Calculated properties

[LDA] AuRhNb (110) (space group I4mm, #107), 11.9 Å thick: electronic DOS in a window of about ±0.2 eV centered on the Fermi energy = 0.668 states/eV per atom
[r2SCAN] PtFeSc2, thin film exposing the (110) face, ~11 Å thick, outermost Fe replaced by Ru (remark: doubtful): electronic DOS in a window of about ±0.2 eV centered on the Fermi energy = 0.690 states/eV per atom
[HSE06] Al3ZnSc3Ge2 (10-10) (space group P-62m, #189), 17.6 Å thick: electronic DOS in a window of about ±0.2 eV centered on the Fermi energy = 0.300 states/eV per atom
[vdW-DF2] Y3Pd2Sn3 (space group P-62m), (10-10) surface, 6.5 Å film (remark: doubtful): electronic DOS in a window of about ±0.2 eV centered on the Fermi energy = 0.777 states/eV per atom
[HSE06] Ta8Ir (space group I4/mmm), (110) surface, 20.5 Å film: electronic DOS in a window of about ±0.2 eV centered on the Fermi energy = 0.735 states/eV per atom
[TM] Al2Au2U (space group Cmme, #67) (remark: not the ground state): electronic DOS in a window of about ±0.2 eV centered on the Fermi energy = 1.133 states/eV per atom, spin polarization around the Fermi energy = 51.70 %, largest on-site spin moment = 2.398 μ_B
[PBEsol] Pd3V (0001) (space group P6_3/mmc, #194), 6.6 Å thick: electronic DOS in a window of about ±0.2 eV centered on the Fermi energy = 0.805 states/eV per atom, spin polarization around the Fermi energy = 58.40 %, largest on-site spin moment = 0.919 μ_B
[rVV10] CoPuC2 (010) (space group Amm2, #38), 9.0 Å thick (remark: doubtful): electronic DOS in a window of about ±0.2 eV centered on the Fermi energy = 1.465 states/eV per atom, spin polarization around the Fermi energy = 92.17 %, largest on-site spin moment = 4.792 μ_B
[PBEsol] CoMn5 (10-10) (space group P-62m, #189), 3.7 Å thick (remark: doubtful): electronic DOS in a window of about ±0.2 eV centered on the Fermi energy = 1.463 states/eV per atom, spin polarization around the Fermi energy = 29.39 %, largest on-site spin moment = 1.932 μ_B
[PBEsol] ZnAuY2 (110) (space group Fm-3m, #225), 7.5 Å thick: electronic DOS in a window of about ±0.2 eV centered on the Fermi energy = 0.916 states/eV per atom
[r2SCAN] InPt4 (space group Imma, #74): electronic DOS in a window of about ±0.2 eV centered on the Fermi energy = 0.608 states/eV per atom
[HSE03] Ag2H2F5 (010) (space group Immm, #71), 9.6 Å thick: electronic DOS in a window of about ±0.2 eV centered on the Fermi energy = 0.340 states/eV per atom